We ran HSE06 on the point defect Al<sub>i</sub> in amorphous Ta<sub>28.57</sub>O<sub>71.43</sub> (mean over sites) (remark: this method failed its lab check; a learned potential made the glass; the carrier often lies away from the defect) and found that its (+3/+2) CTL above the VBM is 4.27 eV, its (+3/+2) CTL below the CBM is 0.62 eV, its (+2/+1) CTL above the VBM is 4.07 eV, its (+2/+1) CTL below the CBM is 0.82 eV, its (+3/+1) CTL above the VBM is 4.17 eV and its (+3/+1) CTL below the CBM is 0.72 eV.
We ran HSE06 on a vanadium-for-In substitution in amorphous In<sub>40</sub>O<sub>60</sub> (mean over sites) (remark: this method failed its lab check; a learned potential made the glass) and found that its (+2/+1) CTL above the VBM is 1.94 eV and its (+2/+1) CTL below the CBM is 0.18 eV.
We ran HSE06 on the point defect Ge<sub>Si</sub> in amorphous Si<sub>42.86</sub>N<sub>57.14</sub> (mean over sites) (remark: this method failed its lab check in oxides; a learned potential made the glass; the carrier often lies away from the defect) and found that its (0/-2) CTL above the VBM is 2.95 eV and its (0/-2) CTL below the CBM is 1.26 eV.
When Nb on Hf's site in amorphous HfO2 (mean over sites) is calculated with r²SCAN (remark: the same calculation in HSE06 failed its lab check; a learned potential made the glass), the (+1/0) CTL above the VBM is 3.06 eV and the (0/-1) CTL above the VBM is 3.74 eV.